substitutional Si on the W site in amorphous W36Si14N50, mean over sites / RPBE on r2SCAN geometries (remark: not checked against measurements; a learned potential made the glass; the glass settled further at some sites; some hops differ from the host atom's; sites were chosen for an easy hop of the host's atom) / binding energy to a neighbouring W vacancy (positive if they attract) 0.54 eV
tetragonal (P42/nmc) ZrO2 with Y on 12.5% of the cation sites and Nb on 12.5% of the cation sites, stress-free, one quasi-random Zr24Y4Nb4O64 cell / r2SCAN+rVV10 (remark: not checked against measurements) / mean optical permittivity 5.07
a single Nb adatom on monolayer h-BN, unreacted with the surface / HSE06+D3(BJ)//r2SCAN+rVV10 (remark: the same calculation in r2SCAN+rVV10 missed its lab check) / binding energy against the free atom (positive if bound) 0.91 eV
OH-terminated α-cristobalite SiO2(101), 4.9 single SiOH/nm², reaction O-Si(SiCl3)Cl2* + H → O-Si(SiCl3)Cl* + HCl (ligand's removal by a hydrogen atom; following O-H* + Si2Cl6 → O-Si(SiCl3)Cl2* + HCl; the grafted Si is bonded to one O of the surface; SiCl3 = trichlorosilyl), 1.63 nm² cell / transition-state theory on HSE06-D3(BJ)//r2SCAN+rVV10 (remark: not checked against measurements) / log10 of the rate of crossing the barrier in s⁻¹ (from the gas at 1 Torr, per free site, 100 °C) -3.2 / log10 of the rate of crossing the barrier in s⁻¹ (from the gas at 1 Torr, per free site, 200 °C) -1.3 / log10 of the rate of crossing the barrier in s⁻¹ (from the gas at 1 Torr, per free site, 300 °C) -0.1 / log10 of the rate of crossing the barrier in s⁻¹ (from the gas at 1 Torr, per free site, 400 °C) 0.7